When the etch step H2O2(g) → H2O (near the surface, with no covalent bond to it) + O (on its neighbour Si and the site's own Si), with the surface's Si-Si (the named bond) parted (the first reaction of H2O2 near the Si-Si back bond of (*Si)2SiF2; once the site has reacted with 1 HF) on Si(100)(2×1)-H, one H atop each dimer atom (1.18 nm^2 surface supercell) is calculated with HSE06-D3(BJ)//r2SCAN+rVV10 (remark: r2SCAN+rVV10 missed its lab check on barriers; another bond may react more easily), the activation barrier (from the adsorbed state) is 0.84 eV, the transition-state energy (relative to the separated reactants) is 0.56 eV, the reverse barrier is 6.00 eV and the overall barrier (largest rise from any state to a later one) is 0.84 eV.

When the reaction Ga(CH3)3(g) + SiH4(g) → Ga(SiH3)(CH3)2(g) + CH4(g) is calculated with PW6B95-D3(BJ)//ωB97X-D3(BJ) (remark: not checked against measurements), the activation enthalpy at 298 K (from separated reactants, singlet path) is 137.9 kJ/mol.

When gaseous LaOF (name: fluorooxolanthanum) is calculated with ωB97M-V//ωB97X-D3(BJ), the O 2p share of the orbital emptied by vertical ionization is 75 %, the La 5d share of the orbital emptied by vertical ionization is 8 %, the La 5p share of the orbital emptied by vertical ionization is 4 %, the share of the orbital emptied by vertical ionization that lies outside the free atoms' occupied shells is 8 % and the root-mean-square radius of the orbital emptied by vertical ionization is 1.4 Å.

When interstitial H near the interface of Si4O5N2 on Si(001) (1.3 Å into the Si from interface 1, bonded to 1 Si at charge +1, bonded to 1 Si at charge -1, Fermi level at the VBM of Si, against H2 molecules) is calculated with hybrid DFT (HSE06) (remark: one site in one model; includes a wider rearrangement of the stack; not converged with the cell's size; its depth differs with its charge; not checked against measurements), the formation energy (charge -1) is 0.89 eV.

When the activated complex in the gas-phase protolytic reaction between MoCl4 and N2H4 that yields Mo(NH2NH)Cl3 and HCl (on the triplet potential energy surface) is calculated with ωB97X-D3(BJ), the magnitude of the imaginary frequency is 196 cm-1, the total Hirshfeld charge on the first reactant's atoms is -0.22 e and the net spin population on the first reactant's atoms is 1.95.

We ran a collision-limit estimate on CCSD(T)//PBE0-D3(BJ) on the gas-phase reaction Ag(hfac)(CO) → Ag(hfac) + CO (hfac: hexafluoroacetylacetonato) (remark: not checked against measurements) and found that its log10 of an upper bound on the high-pressure rate constant in s⁻¹ (200 °C) is 7.0, its log10 of an upper bound on the high-pressure rate constant in s⁻¹ (300 °C) is 8.8 and its log10 of an upper bound on the high-pressure rate constant in s⁻¹ (400 °C) is 10.1.

We ran PBEsol ΔSCF on r2SCAN+rVV10 geometries on an N atom (bonded to 2 H and C, and to Rh of the surface) of intact adsorbed MeNH2 on clean Rh(111) (surface concentration Γ = 1.01 nm⁻²) (remark: its lab check passed, but had no case like this) and found that its core-level N 1s binding energy (from the Fermi level, calibrated to one measured line) is 399.86 eV.

When a single Ir adatom on uncoated NiAl(110) is calculated with RPBE (remark: the same calculation in r2SCAN+rVV10 missed its lab check on barriers), the hopping diffusion barrier in the easiest direction is 0.609 eV.

We ran r2SCAN-D4//ωB97X-D3(BJ) on the gas-phase dissociative ionization e⁻ + SeMe(NCO) → SeMe⁺ + NCO + 2 e⁻ (remark: not checked against measurements) and found that its thermochemical threshold energy at 0 K is 11.33 eV.

We ran rev-vdW-DF2 on the reaction MoCp(CO)2(NO)* → Mo(CO)2(NO)* + (Cp)* on Mo(110) precovered with 4.6 H per nm² (1.75 nm² cell) (remark: this method missed its lab check on clean surfaces' barriers; DFT didn't follow the whole path; the clean surface's value is doubtful) and found that its energy of the transition state less that on the clean surface, both relative to the gas is 0.12 eV.

When m-phase Hf0.5Zr0.5O2 (P21/c), uncompensated V_O site fraction 6.25% (relaxed lattice parameters and positions (zero stress), one Hf16Zr16O60 SQS, no configurational averaging) is calculated with DFT-LDA (remark: not checked against measurements), the mean static permittivity (at fixed strain) is 19.8, the mean optical permittivity is 6.54, the lowest principal static permittivity (at fixed strain) is 16.8, the middle principal static permittivity (at fixed strain) is 20.0 and the highest principal static permittivity (at fixed strain) is 22.8.

We ran DFT (r2SCAN) on an O atom (bonded to 2 In and 2 Zn; 3.07 Å from the defect) at an O vacancy holding one H (charge +1; as H on metal; the missing O was bonded to 3 In; nearest metals In at 2.1 Å, In at 2.2 Å, In at 2.9 Å, In at 3.5 Å and Zn at 3.6 Å) in amorphous In-Zn-O with In:Zn = 1:5 (remark: such values missed their lab check; a learned potential made the glass) and found that its quadrupole coupling C_Q of ¹⁷O is -3.28 MHz and its field-gradient asymmetry η is 0.43.

When regular In–O bond near the interface between amorphous InGaZn4O7 and amorphous Al2O3 on top of it (2.0 Å into the amorphous InGaZn4O7 from interface 2, total charge 0, reaction: In-O + H2 → In-H + H-O) is calculated with DFT (r2SCAN) (remark: one path at one site in one model; not checked against measurements), the forward barrier is 0.78 eV, the reverse barrier is 0.49 eV and the reaction energy (final less initial state) is 0.29 eV.

When a single gas-phase pair of neutral He and Ca atoms (lowest state identified, spin-unrestricted SCF) is calculated with scalar-relativistic MP2 (remark: unlike r2SCAN's), the net number of unpaired spins (0.15 Å apart) is 0.00, the net number of unpaired spins (0.45 Å apart) is 0.00 and the net number of unpaired spins (0.5 Å apart) is 0.00.

When Nb diffusion via vacancies in CNb [Fm-3m, #225] (native-atom diffusion, not impurity diffusion) is calculated with PBEsol on r2SCAN geometries (remark: not checked against measurements; the ideal crystal is unstable in this method; activation energies built on it missed their lab check), the migration barrier (in all three dimensions) is 5.29 eV.

We ran DD-PBE0 on HSE06 geometries on a N self-interstitial (N_i) in AlN (charge +2, spin 1/2, about C1 symmetry, nucleus: Al with 4 N at 1.82 to 1.93 Å, 1.93 Å from the atom with the most spin) (remark: the isotropic part lacks core polarization) and found that its isotropic ²⁷Al hyperfine coupling a is 6.08 MHz and its axial ²⁷Al hyperfine coupling b (A∥ = a + 2b) is 3.13 MHz.

When a Si atom (bonded to 2 N and 2 C) of intact adsorbed SiMe2(NMe2)2 on clean Cu(111) (surface concentration Γ = 1.14 nm⁻²) is calculated with r2SCAN ΔSCF on r2SCAN+rVV10 geometries (remark: its lab check passed, but had no case like this; the hole is probably overscreened in this small cell), the core-level Si 2p3/2 binding energy (from the Fermi level, calibrated to one measured line) is 101.83 eV.

We ran PBE0-D3(BJ) on the gas-phase reaction Te(CF3)Cl → TeCl + CF3 and found that its Te-C distance to the leaving ligand in the reactant is 2.179 Å, its total Wiberg-Mayer bond order to the leaving ligand is 0.88, its relaxed force constant of the bond that breaks is 198 N/m, its Bader charge on the leaving ligand in the reactant is -0.30 e and its electronic dissociation energy to unrelaxed fragments is 229 kJ/mol.

When the reaction Br* + H* → HBr (ligand's removal by adsorbed hydrogen; following HBr → Br* + H*) on clean Ru(0001) (periodic surface cell, 1.01 nm²) is calculated with r2SCAN+rVV10, the zero-point correction to the activation barrier is -0.04 eV and the zero-point correction to the reaction energy (to the separated products) is -0.03 eV.

We ran ωB97M(2)//PBE0-D3(BJ) on the gas-phase reaction Ca(Me-amd)2 + H2O → Ca(OH)(Me-amd) + HMe-amd (Me-amd: N,N'-dimethylacetamidinato) (remark: not checked against measurements; the saddle lies below the separated products; the reactants first form a complex; the barrier from the reactants' complex may be much higher) and found that its activation enthalpy at 298 K (one step, from separated reactants) is -62.1 kJ/mol.

When the reaction O-H* + WF6 → O-WF5* + HF at a full inhibitor layer of acetic acid (bound by AcOH + OH* → C2H3O2* + H2O; 3.4 per nm²) on amorphous SiO2 with 4.1 OH per nm² (1.45 nm² cell) is calculated with rev-vdW-DF2//r2SCAN+rVV10 (remark: not checked against measurements; one patch of a glass that a learned potential made; the slab has a lower form), the transition-state energy (relative to the separated reactants) is 1.64 eV, the activation barrier (from the adsorbed state) is 1.96 eV, the shift of the transition-state energy by the inhibitor (inhibited less uninhibited surface, each at its best site) is 1.44 eV, the reaction energy (from the separated reactants to the adsorbed products) is 0.79 eV and the reaction energy (from the separated reactants to the separated products) is 0.98 eV.

When Sb on In's site in zinc-blende InP [F-43m] (charge +1, 1 unpaired electron, no free-carrier scattering, 1e20 defects/cm³) is calculated with HSE06 (partly with r2SCAN force constants) + T-matrix and Boltzmann transport (remark: the same calculation in r2SCAN missed its lab check on dopants that give free carriers; the defect's scattering is probably a little low; leaves out scattering by the defect's spin or reorientation; from a small supercell, whose images affect the defect strongly), the reduction of the lattice thermal conductivity at 300 K is 69 % and the added thermal resistivity at 300 K is 31 m K/kW.

We ran RPBE//rev-vdW-DF2 on the elementary step C2H6* + * → C2H5* + H* on NbSi2(10-12) with Si termination (remark: not checked against measurements) and found that its reaction energy (each species adsorbed separately) is -0.01 eV.

When an Al atom (bonded to 4 O at 1.70 to 1.86 Å; 1.6 Å into the amorphous Al2O3 from the interface) in a stack of a-Al2O3-coated SnO(001) is calculated with PBEsol ΔSCF on HSE06+D3(BJ) geometries (remark: atoms' shifts narrowly missed their lab check; one small model of the interface; the frozen core made Al's shifts 12% off in test molecules), the core-level Al 2p binding-energy shift (relative to the mean line inside the amorphous Al2O3) is -0.21 eV, the initial-state part of the Al 2p shift (relative to the mean line inside the amorphous Al2O3) is -0.04 eV and the final-state (screening) part of the Al 2p shift (relative to the mean line inside the amorphous Al2O3) is -0.17 eV.

When the reaction ScCp3(g) + 6 Al(CH3)3(g) → Al3Sc(s) + 3 AlCp(g) + 18 CH3(g) is calculated with rev-vdW-DF2 (remark: this method missed its lab check, putting depositions too far uphill), the electronic reaction energy is 35.79 eV, the reaction free energy with each gas at 1 bar (200 °C) is 25.18 eV, the reaction free energy with each gas at 1 bar (300 °C) is 23.31 eV and the reaction free energy with each gas at 1 bar (400 °C) is 21.47 eV.

We ran ωB97M-V/SMD//B3LYP-D4 with 12 explicit outer waters on [Ge(HO2)(OH)3(H2O)](aq) (trigonal bipyramidal, singlet, ligand bound by 1 O, protonated at O; ligand, in any protonation state: peroxide) and found that its total intrinsic atomic orbital charge on the outer waters is 0.14 e.

We ran LC-ωPBE-D3(BJ)/SMD//B3LYP-D4 with no outer waters on the aqueous conversion of [Ge(OH)3(H2O)2]⁺ (trigonal bipyramidal, singlet) to [Ge(OH)3(H2O)3]⁺ (octahedral, singlet) (balanced by liquid water) (remark: not checked against measurements) and found that its standard Gibbs energy change at 25 °C is 25.3 kJ/mol.

When an O atom (bonded to 4 In at 2.11 to 2.21 Å) (the lower in coupling of 2 such) in a-In2O3 (quenched structure 2, no defects) is calculated with HSE06 on r2SCAN geometries (remark: such values missed their lab check; a learned potential made the glass; the sign means little, as η is near 1), the quadrupole coupling C_Q of ¹⁷O is 1.32 MHz.

When an O atom (bonded to 1 In, 1 Ga and 2 Zn at 1.92 to 2.26 Å) in amorphous InGaZnO4 (cooled at 270 K/ps) (defect-free, quenched sample 3) is calculated with r2SCAN with semicore states (remark: such values missed their lab check; a learned potential made the glass), the quadrupole coupling C_Q of ¹⁷O is -1.01 MHz.

We ran DFT (r2SCAN) on the coherent twin boundary through the cations on (111) in CHf [Fm-3m, #225] (remark: not checked against measurements) and found that its fault energy is 917 mJ/m².

We ran HSE06//r2SCAN+rVV10 on a reconstructed, initially clean β-Si3N4(0001) slab with 3 F substituted for each of 0.7 N atoms per nm² (1.50 nm^2 surface supercell) (remark: a rebuilt layer, which a real surface needn't reach) and found that its shift of the vacuum level from the unmodified surface (against the potential deep in the slab) is 0.30 eV.

We ran HISS on a C dangling bond (backed by three Si) near the interface of SiO2 on the polar faces of 4H-SiC (model 4) (1.0 Å into the 4H-SiC from interface 2, the C face, (000-1), of 4H-SiC against SiO2) (remark: one site in one model; the same calculation in HSE06 failed its lab check) and found that its effective correlation energy U (charge 0) is 2.27 eV.